cadmium calcium oxide CdCaO₂ (P4̄m2, No. 115), neutral Li in an interstitial position, 32-atom simulation cell, with respect to the elemental phases by LDA (remark: doubtful: it includes the strain energy of another functional's geometry) => defect formation energy -1.59 eV
gallium aluminum antimonide Ga₄AlSb₅ (Cm, No. 8), neutral Sb vacancy defect (site 3 of 5), 30-atom simulation cell, with respect to the elemental phases by PET-OMat-S (machine-learned potential) => defect formation energy 2.55 eV
intermetallic Zr₂Ni (I4/mcm, No. 140), neutral Zr antisite on the Ni site, Ni-rich limit, 24-atom supercell by PBE (remark: doubtful: it includes the strain energy of another functional's geometry) => defect formation energy 3.52 eV
GaAlBAs₃ (P3m1, No. 156), neutral Al antisite on the Ga site, 24-atom simulation cell, with respect to the elemental phases by optB88-vdW (remark: doubtful: it includes the strain energy of another functional's geometry) => defect formation energy -0.46 eV